{"compound": "gas-phase reaction Sn(hmds)2 + NH3 → Sn(NH2)(hmds) + SiMe3(NHSiMe3)", "system": "hmds: bis(trimethylsilyl)amido", "method": "r²SCAN-D4//PBE0-D3(BJ)", "remark": "not checked against measurements", "reaction enthalpy at 298 K [kJ/mol]": -2.5}
{"compound": "isolated slab with 6 metal-atom layers built from bulk ferroelectric Pca21 ZrO2 in the (101) orientation", "system": "polar c axis, OH⁻ groups added to the positive face and H⁺ ions to the negative face, 1 of each per 37 Å² surface cell", "method": "r²SCAN+rVV10", "remark": "not checked against measurements", "change from the bulk in the spacing between cation layers 1 and 2 (counted from the polarization's positive face) [%]": -9.6, "change from the bulk in the spacing between cation layers 2 and 3 (counted from the polarization's positive face) [%]": 1.6, "change from the bulk in the spacing between cation layers 3 and 4 (counted from the polarization's positive face) [%]": -1.1, "change from the bulk in the spacing between cation layers 4 and 5 (counted from the polarization's positive face) [%]": 4.8, "change from the bulk in the spacing between cation layers 5 and 6 (counted from the polarization's positive face) [%]": -10.8}
{"compound": "homogeneous gas-phase silylation step MoOCl4 + Si2H6 → MoO(SiH3)Cl3 + SiH3Cl", "method": "PW6B95-D3(BJ) on a saddle from the learned potential OrbMol-v2", "remark": "not checked against measurements; DFT didn't confirm this saddle", "transition-state electronic energy relative to the separated reactants (singlet path) [kJ/mol]": 138.9}
{"compound": "clean RuAl(110)", "system": "C atom (bonded to O and Ru, and to 2 Ru and Al of the surface; one of 3 alike) of intact adsorbed tricarbonyl(1,3-cyclohexadiene)ruthenium, 1.00 nm⁻² coverage", "method": "r²SCAN+rVV10", "bond length C-O [Å]": 1.23, "bond length C-Ru [Å]": 2.05, "bond length C-Ru (to the surface) [Å]": 2.17, "bond length C-Al (to the surface) [Å]": 2.25, "height above the adsorbate-free surface's top heavy atom [Å]": 1.6}
{"compound": "overlayer of SiH3 species on the NiSi(010) slab terminated by both Ni and Si atoms (bulk axes b < a < c)", "system": "surface cell area 1.16 nm²", "method": "optB88-vdW//rev-vdW-DF2", "remark": "not checked against measurements; the surface itself rearranges; at best metastable in rev-vdW-DF2", "mean formation energy per adsorbate (8.7 per nm², against SiH4(g) and H2(g)) [eV]": -0.25}
{"compound": "Co(CO)2(NO)⁻ formation from gaseous Co(CO)3(NO) by electron-induced dipolar dissociation with loss of CO⁺", "method": "r²SCAN-D4//ωB97X-D3(BJ)", "remark": "not checked against measurements", "thermochemical threshold energy at 0 K [eV]": 13.71}
{"compound": "the aqueous cleavage of the Si-O bond of Si(OH)3-OSiH3 (a cluster model of SiO2) by HF2⁻", "system": "no further explicit waters, etchant at 1 mol/L, associative path", "method": "LC-ωPBE-D3(BJ)/SMD//B3LYP-D4", "remark": "this method missed its lab check; with so few waters the separated reactants lie too high, so the etchant seems too reactive", "Gibbs energy barrier at 25 °C (largest rise from the reactants or any minimum reached first) [kJ/mol]": 39.3, "log10 of the Eyring rate per bond in s⁻¹ (25 °C, 1 mol/L of etchant)": 5.9}
{"compound": "the gas-phase dissociative ionization e⁻ + NbCl5(AsH3) → NbCl4(AsH3)⁺ + Cl + 2 e⁻", "method": "B2GP-PLYP-D3(BJ)//ωB97X-D3(BJ)", "remark": "not checked against measurements", "thermochemical threshold energy at 0 K [eV]": 10.34}
{"compound": "OH-terminated α-cristobalite SiO2(101), 4.9 single SiOH/nm²", "system": "reaction O-WF5* + AlHMe2 → O-WHF4* + AlMe2F (ligand swap with a co-reactant; following O-H* + WF6 → O-WF5* + HF; the grafted W is bonded to one O of the surface), 1.63 nm² surface cell", "method": "HSE06-D3(BJ)//r²SCAN+rVV10", "remark": "not checked against measurements", "adsorption energy before reaction (negative if bound) [eV]": -1.42, "reaction energy (from the separated reactants to the separated products) [eV]": -0.41, "reaction energy (from the separated reactants to the separated products, at the best site found) [eV]": -0.36, "reaction energy (from the separated reactants to the adsorbed products, before desorption) [eV]": -1.93, "desorption energy of the gaseous product [eV]": 1.52}
{"compound": "nickel monoaluminide (NiAl)", "space_group": "Pm-3m", "system": "shear plane (123), shear direction [11-1], remaining stresses zero", "method": "DFT (r2SCAN)", "stiffness of the softest long-wavelength acoustic wave (at 24.5% shear strain) [GPa]": 8.2}
{"compound": "(0001)-oriented wurtzite-type GaN between Re(0001) electrodes at zero bias", "system": "8 cation planes thick, hcp Re strained to fit the film, abrupt single-domain model", "method": "LDA on r²SCAN+rVV10 geometries", "remark": "the same calculation in r2SCAN+rVV10 missed its lab check; a band edge may be pinned at the Fermi level; includes any change in the interface's bonding", "change in the electron barrier on polarization switching (pointing away from the electrode minus toward it) [eV]": -0.87}
{"compound": "clean α-Al2O3(0001)", "system": "Si atom (bonded to 3 H and N) of intact adsorbed SiH3(NiPr2), 0.73 nm⁻² coverage", "method": "r²SCAN+rVV10", "remark": "at best metastable, as a reacted form is lower", "shortest bond length Si-H [Å]": 1.47, "longest bond length Si-H [Å]": 1.49, "bond length Si-N [Å]": 1.82, "height above the adsorbate-free surface's top heavy atom [Å]": 2.8}
{"compound": "bare Si(100) in the p(2×2) buckled-dimer reconstruction", "system": "Si atom (bonded to 4 O) of intact adsorbed Si(OEt)4, 0.85 nm⁻² coverage", "method": "HSE06 ΔSCF on r²SCAN+rVV10 geometries", "remark": "its lab check passed, but had no case like this; at best metastable, as a reacted form is lower", "core-level Si 2p3/2 binding energy (from the vacuum level of the adsorbate-free surface, calibrated to one measured line) [eV]": 108.43, "core-level Si 2p3/2 binding-energy shift (relative to the substrate's own line) [eV]": 4.14}
{"compound": "amorphous InGaZnO4 of low density (5.24 g/cm³)", "system": "Ga atom (bonded to 4 O; 3.17 Å from the defect) at an O vacancy holding two H (charge +2; as one H on metal and a hydroxyl; the missing O was bonded to 2 In and 1 Ga; nearest metals Ga at 1.8 Å, In at 2.3 Å, In at 2.4 Å, Ga at 3.2 Å and In at 3.4 Å)", "method": "HSE06 on r²SCAN geometries", "remark": "such values missed their lab check; a learned potential made the glass; the sign means little, as η is near 1", "quadrupole coupling C_Q of ⁷¹Ga [MHz]": 16.4}
{"compound": "(001)-oriented SrRuO3/P4mm-BaTiO3/SrRuO3 heterostructure with RuO2-terminated electrodes under short-circuit boundary conditions", "system": "17 cation planes thick, ending in BaO, cubic perovskite SrRuO3 strained to fit the film, abrupt single-domain model, with Pb in place of all the outermost cations at its top interface, polarized toward the top interface", "method": "r²SCAN+rVV10", "remark": "not checked against measurements", "out-of-plane polarization in the film's middle as a share of the bulk's [%]": 65}
{"compound": "baddeleyite-type hafnia", "system": "Va_O-Sn_Hf complex, charge -1, spin 1/2, on the O site with 3 Hf at a mean 2.08 Å, about C1 symmetry, nucleus: Sn with 3 O at 2.12 to 2.44 Å, part of the defect and with the most spin", "method": "r²SCAN on HSE06 geometries", "net spin on the atom (in its Voronoi cell) [electrons]": 0.369}
{"compound": "gas-phase electron-impact dissociative ionization SnCl2I + e⁻ → I⁺ + SnCl2 + 2e⁻", "method": "PBE0-D3(BJ)//ωB97X-D3(BJ)", "remark": "not checked against measurements", "thermochemical threshold energy at 0 K [eV]": 11.26}
{"compound": "reaction CHFBr2(g) + e⁻ → CFBr2(g) + H⁻(g)", "method": "r²SCAN-D4//ωB97X-D3(BJ)", "remark": "not checked against measurements", "thermochemical threshold energy at 0 K [eV]": 3.18}
{"compound": "amorphous oxide of In and Zn in the atomic ratio 1:1", "system": "Zn atom (bonded to 4 O; 2.71 Å from the defect) at interstitial H (charge -1; as a hydroxyl; nearest metals Zn at 2.4 Å, Zn at 2.6 Å, Zn at 2.7 Å, Zn at 2.7 Å and Zn at 2.9 Å)", "method": "HSE06 on r²SCAN geometries", "remark": "such values missed their lab check; a learned potential made the glass; it may ionize in a larger cell; metals trap two of the electrons, and in HSE06 such forms are almost never as stable as charge +1; includes a lasting rearrangement of the glass", "quadrupole coupling C_Q of ⁶⁷Zn [MHz]": 24.3}
{"compound": "anatase-phase TiO2 with 2 Er substituted for Ti and 1 O atom removed in a cell of 8 formula units", "system": "energetically preferred among sampled configurations, mechanically free, P1 structure", "method": "r²SCAN+rVV10", "remark": "not checked against measurements; the anatase cell is probably only metastable; the anatase cell is partly reconstructed", "mean bond length of Ti [Å]": 1.900, "effective coordination number of Ti": 4.9, "mean bond length of Er [Å]": 2.236, "effective coordination number of Er": 6.4}
{"compound": "free-standing (001) nanosheet of β-Ga2O3 (C2/m) containing 5 layers of cations", "system": "pristine surface, indexed using lattice parameters 12.2, 3.0 and 5.8 Å", "method": "one-shot HSE06 on r²SCAN+rVV10 orbitals and geometries", "remark": "not checked against measurements; the k-mesh can miss a band edge", "electron affinity (from the bulk band edge, face with the higher vacuum level) [eV]": 5.32, "electron affinity (from the bulk band edge, face with the lower vacuum level) [eV]": 5.17}
{"compound": "CH3C(CH3)NH2(ads) → CH3C(CH2)NH2(ads) + H(ads) on the Rh(111) surface", "method": "harmonic transition-state theory on optB88-vdW//rev-vdW-DF2", "remark": "the same calculation in rev-vdW-DF2 missed its lab check on barriers", "log10 of the forward rate constant in s⁻¹ (200 °C)": 6.9, "log10 of the forward rate constant in s⁻¹ (300 °C)": 8.0, "log10 of the forward rate constant in s⁻¹ (400 °C)": 8.7, "log10 of the backward rate constant in s⁻¹ (300 °C, per site at unit coverages)": 6.1}
{"compound": "BCl3(ads) → BCl2(ads) + Cl(ads) on the Ru(0001) surface", "method": "RPBE//rev-vdW-DF2", "activation barrier from the adsorbed reactant [eV]": 0.04, "energy of the transition state relative to the gas-phase reactant [eV]": -0.26}
{"compound": "gas-phase reaction Fe(acac)2 → Fe(acac) + acac", "system": "acac: acetylacetonato", "method": "ωB97M-V//PBE0-D3(BJ)", "remark": "not checked against measurements; spin-contaminated; a ground state's spin is unsure", "bond dissociation enthalpy at 298 K [kJ/mol]": 471.3, "Gibbs energy of reaction at 298 K and 1 bar [kJ/mol]": 409, "Gibbs energy of reaction at 500 K and 1 bar [kJ/mol]": 365, "Gibbs energy of reaction at 700 K and 1 bar [kJ/mol]": 322}
{"compound": "otherwise H-covered Si(110)", "system": "reaction SiH2CH3* + H* → SiH2* + CH4(g) (elimination from an adsorbed fragment; the group's CH3 leaves with the other site's H) at two bonded surface atoms (Ge-SiH2CH3 and Ge-H), 1.25 nm² cell", "method": "HSE06-D3(BJ)//r²SCAN+rVV10", "remark": "not checked against measurements", "activation barrier (from the start of the path) [eV]": 2.58}
{"compound": "the gas-phase reaction Ru(tmm)(CO)2 + SiH3NHSiH3 → RuH(N(SiH3)2)(tmm)(CO)2", "system": "second reactant: a molecular model of an imide bridge; surface modeled: silicon nitride; tmm: trimethylenemethane", "method": "PBE0-D3(BJ)//ωB97X-D3(BJ)", "remark": "not checked against measurements; the saddle lies below the product", "activation enthalpy at 298 K (from separated reactants, singlet path) [kJ/mol]": 62.2}
{"compound": "regular O site near the interface between amorphous InGa3Zn2O8 and amorphous HfO2 on top of it", "system": "0.7 Å into the amorphous InGa3Zn2O8 from interface 1, total charge +1, reaction: O-H → H on another O, sought towards the channel's middle", "method": "HSE06 + transition-state theory with a kT/h prefactor", "remark": "one path at one site in one model; not checked against measurements", "log10 of the zero-point-corrected forward rate per second (at 125 °C)": 5.1, "log10 of the zero-point-corrected forward rate per second (at 400 °C)": 8.5, "log10 of the zero-point-corrected reverse rate per second (at 125 °C)": 6.7, "log10 of the zero-point-corrected reverse rate per second (at 400 °C)": 9.5}
{"compound": "amorphous indium gallium zinc oxide with an atomic ratio of In:Ga:Zn = 3:1:1", "system": "O atom (bonded to 2 Ga and 1 Zn; 3.53 Å from the defect) at an O vacancy (charge +2; the missing O was bonded to 2 In and 2 Zn; nearest metals Zn at 2.2 Å, Zn at 2.7 Å, In at 2.9 Å, Ga at 3.1 Å and Ga at 3.1 Å)", "method": "DFT (r2SCAN)", "remark": "not checked against measurements; a learned potential made the glass; without the cell's charged background, about 0.2 eV higher per unit of positive charge; with the core hole its sign may differ", "initial-state O 1s binding-energy shift (relative to its element's mean in the defect-free film) [eV]": 0.19, "initial-state O 1s binding-energy shift (relative to the same atom without the defect) [eV]": 0.03}
{"compound": "zinc blende Al0.75Sc0.25N with Ca on 18.8% of the cation sites and compensating vacancies on 6.25% of the N sites", "system": "stress-free, one quasi-random Al27Sc12Ca9N45 cell", "method": "HSE06 on r²SCAN+rVV10 geometries", "remark": "this method missed its lab check", "calculated band gap (counting any defect levels) [eV]": 1.97}
{"compound": "the gas-phase dissociative ionization e⁻ + FeCl3 → FeCl2 + Cl⁺ + 2 e⁻", "method": "r²SCAN-D4//ωB97X-D3(BJ)", "remark": "not checked against measurements", "thermochemical threshold energy at 0 K [eV]": 15.96}
{"compound": "pentamolybdenum trisilicide (Mo5Si3)", "space_group": "I4/mcm", "system": "Mo_i, in an interstitial hole (non-split), lowest formation energy among the sites found", "method": "RPBE + dilute-defect thermodynamics", "remark": "not checked against measurements", "effective (Arrhenius) formation energy at 300 °C (stoichiometric crystal) [eV]": 5.73, "effective (Arrhenius) formation energy at 300 °C (0.2 at.% excess Mo) [eV]": 5.35, "effective (Arrhenius) formation energy at 300 °C (0.2 at.% excess Si) [eV]": 6.33}
{"compound": "GeSi3", "space_group": "P-4m2", "system": "Mn_Si, ordered alloy, 2g site coordinated by 2 Si and 2 Ge, mean distance 2.38 Å", "method": "r²SCAN with HSE06 band edges", "remark": "this method missed its lab check on levels", "zero phonon line (hole capture at charge -1) [eV]": 0.61, "relaxation energy (hole capture at charge -1) [eV]": 0.09, "mean phonon energy (hole capture at charge -1) [meV]": 26, "lower bound on the Huang Rhys factor (hole capture at charge -1)": 3.3, "classical barrier to nonradiative capture (hole capture at charge -1) [eV]": 0.77, "emission width at 300 K (hole capture at charge -1) [eV]": 0.17}